r²SCAN predicts that interstitial H (H_i) in cubic BaHf2Al20 (Fd-3m) has a binding energy (BE) of one additional H atom of -0.13 eV, a ΔV on adding one H atom of 4.6 Å3 and a H-induced change in net cell magnetic moment (one atom added) of 0.00 μ_B.
r2SCAN+rVV10 gives cubic RbAl5CSe6 (F-43m) an atomic volume of 21.9 Å^3/atom.
r2SCAN+rVV10 predicts that trigonal Sr9Bi2Te6 (P-31m) has a shear elastic modulus of 17 GPa and an elastic modulus of 44 GPa.
r2SCAN+rVV10 gives a neutral Cu monovacancy (V_Cu) in sulvanite-type copper tantalum telluride a net magnetic moment of the vacancy supercell relative to the pristine supercell of 0.00 μ_B.
r²SCAN gives the (301) surface of MoPt8 (I4/mmm) a surface energy γ of 1.82 J m-2.
r²SCAN gives orthorhombic neodymium aluminum oxide (Imma) (remark: without LO-TO splitting) a highest Γ-point phonon frequency of 776 1/cm.
r2SCAN+rVV10 gives orthorhombic Sr4Pt (Cmce) an atomic volume of 45.1 Å^3/atom.
r2SCAN+U+rVV10 predicts that trigonal Cr9Si2O15(CH3)2(BO3) (P3) has a shear elastic modulus of 26 GPa and an elastic modulus of 61 GPa.
r²SCAN gives trigonal Zn8Te2Se5S (P3m1) a shear elastic modulus of 28 GPa and an elastic modulus of 74 GPa.
r²SCAN predicts that Pt10As3Te17 (Cm) (no spin) has a ΔEf of -0.40 eV atom⁻¹.
PBEsol gives orthorhombic Pd3Se (Cmcm) a bulk modulus B0 of 135 GPa.
RPBE predicts that the (001) facet of tetragonal HfNi4P4 (P4/mmm) (slab: large) has a COOH adsorption energy (RPBE) of -0.24 eV, a HCOO adsorption energy (RPBE) of -0.30 eV and a difference in adsorption energies ΔΔE_ads(COOH − HCOO) at the RPBE level of 0.06 eV.
r²SCAN predicts that trigonal CoOs4Ir4Au (P-3m1) has a calculated density of 20.88 g cm⁻³, a cohesion energy of 6.87 eV atom⁻¹ and a total DOS at the Fermi energy of 0.736 per eV per atom.
a learned potential, on a structure that the potential relaxed and DFT didn't predicts that monoclinic BeHfN2 (P21) has a mean atomic volume of the structure optimised with a machine-learned potential and not with DFT of 10.34 Å^3/atom, an E_f (MLIP energy and geometry, not DFT-relaxed) of -1.447 eV atom⁻¹ and a ML-potential decomposition energy (negative if stable, structure relaxed by the potential and not by DFT) of 108 meV per atom.
r²SCAN gives tetragonal Cd4SeS3 (I4/mmm) a net magnetization of 0.00 Bohr magnetons per atom.
r²SCAN predicts that orthorhombic BaHfTe3 (Pnma) has a net magnetization of 0.00 Bohr magnetons per atom.
PBEsol gives monoclinic Sr2Mo6O(OH)2S5 (P21/m) a ΔEf of -1.21 eV atom⁻¹.
r²SCAN predicts that the (110) facet of cubic Nb3Sb (Pm-3n) has a surface energy γ of 2.07 J m-2.
r²SCAN gives the (100) facet of cubic NaSr3SiS3 (I-43m) a surface energy γ of 0.36 J m-2.
r2SCAN+rVV10 gives trigonal Tm4MgC2S2Br2 (P-3m1) a ΔEf of -1.63 eV atom⁻¹.
HSE06 predicts that orthorhombic Bi2TeO6 (P212121) has a calculated minimum direct band gap of 3.77 eV and a calculated density of 7.95 g cm⁻³.
r2SCAN+U+rVV10 predicts that rhombohedral GeV2F12 (R-3) has an atomic volume of 11.9 Å^3/atom.
r²SCAN predicts that the (100) surface of Ta4Mo2Ni16Ge7 (I4/mmm) (no spin) has a surface energy γ of 2.13 J m-2.
r²SCAN predicts that rhombohedral MgTi4C2N3 (R-3m) has a net magnetization of 0.00 Bohr magnetons per atom.